1. zinc-blende CdTe (F-43m), vacancy of Te next to a vacancy of Te, charge +2, atom: Cd with 1 Cd at 2.76 Å and 2 Te at 3.01 Å, part of the defect: PBEsol ΔSCF on r²SCAN geometries (remark: such values missed their lab check, which had only other elements) Cd 3d core-level binding energy shift from the defect-free crystal 0.25 eV